Formula, Space group, System, Method, Remark, Result
rhombohedral LiO6Pb2Sc, #146, "indium replacing lead (In(Pb)) (site 1 of 2), 7.14% In doping", PBE0, "doubtful: the run may have ended in a false, metastable or unconverged electronic or spin state", theoretical largest energy gap near the Fermi level 1.959 eV; theoretical E_gap (HOMO-LUMO) 0.000 eV
tetragonal B4Fe4PdPt, #83, -, r2SCAN, -, heat of formation -0.1 eV per atom
tetragonal Ag5Al, #123, "neutral silver antisite on the aluminum site (Ag(Al)), 24 atoms/cell", AM05, -, density of electronic states g(E) within roughly 0.4 eV on either side of the Fermi level 0.295 states/eV per atom
Mg4NiO5, C2/m, "(100) surface, 12.8 Å film", r2SCAN+rVV10, -, maximum spin magnetic moment on a single atom 1.665 μB
triclinic NiPtRu6W4, #1, -, r2SCAN, -, theoretical density 15.43 g/cm³; average nearest-neighbor distance 2.646 Å; a-axis length 4.723 Å; unit-cell edge length b 5.431 Å; lattice parameter c 7.227 Å; average distance from Ni to its 12 nearest neighbors 2.731 Å
LaRh6Ge4, P-6m2, -, GAM, -, density of electronic states g(E) within roughly 0.4 eV on either side of the Fermi level 0.425 states/eV per atom
orthorhombic As3CdCsMg3, #25, "neutral cesium-site vacancy (V(Cs)), pure-element reservoirs, 32-atom supercell", PBEsol, -, formation energy E_f 2.9 eV
orthorhombic ordered Cs0.5Rb0.5CdSb0.5As0.5, #44, -, vdW-DF-cx, doubtful: it includes the strain energy of another functional's geometry, excess enthalpy over a mechanical mixture of P4mm CsRbCd2Sb2 and P4mm CsRbCd2As2 10.57 meV atom⁻¹
monoclinic potassium dititanate (K2Ti2O5), #12, "(010) face, 5.7 Å thick film", HSE06, -, electron affinity χ 1.2 eV
tetragonal LaPt2SiZn(100) slab, #129, 4.2 Å thick film, HSE06, doubtful: it includes the strain energy of another functional's geometry, surface energy γ 1.1 J/m2
triclinic ordered In0.25Ga0.75P0.25As0.75, #1, -, HSE06, -, atomic volume 24 Å3/atom
BaScAuS3, P21/m, "(010) surface, 5.9 Å film", LDA, doubtful: it includes the strain energy of another functional's geometry, surface energy γ 0.8 J/m2